Computed values

Crystal  System  Method  Result
bare bixbyite In2O3(111)  recoil ejection of O from the surface, kick 25° from the outward normal at a random open azimuth to the O atom, which has 3 O-In bonds to the surface and is outermost, 1.78 nm² cell at 0 K, one trajectory after a recoil of 7.03 eV  r2SCAN molecular dynamics  outward normal displacement of O at t = 7.05 fs 0.57 Å; outward normal displacement of O at t = 14.23 fs 1.04 Å; outward normal displacement of O at t = 25.15 fs 1.56 Å; outward normal displacement of O at t = 38.99 fs 2.05 Å; outward normal displacement of O at t = 58.45 fs 2.54 Å
bare (001)-oriented monoclinic ZrO2, reconstructed  recoil ejection of O from the surface, kick along the outward normal to the O atom, which has 3 O-Zr bonds to the surface and lies 1.62 Å below the highest atom, 1.07 nm² cell at 0 K, one trajectory after a recoil of 12.44 eV  r2SCAN molecular dynamics  outward normal displacement of O at t = 4.45 fs 0.54 Å; outward normal displacement of O at t = 9.11 fs 1.08 Å; outward normal displacement of O at t = 13.29 fs 1.52 Å; outward normal displacement of O at t = 19.02 fs 2.05 Å; outward normal displacement of O at t = 25.66 fs 2.58 Å; outward normal displacement of O at t = 31.9 fs 3.02 Å
(110)-oriented aluminum with 1.1 × 10¹⁴ oxygen atoms/cm² added to its bare surface  recoil ejection of O from the surface, kick along the outward normal to the O atom, which has 3 O-Al bonds to the surface and is outermost, 0.90 nm² cell at 0 K, one trajectory after a recoil of 9.075 eV  r2SCAN molecular dynamics  outward normal displacement of O at t = 64.16 fs 3.57 Å; outward normal displacement of O at t = 82.97 fs 4.05 Å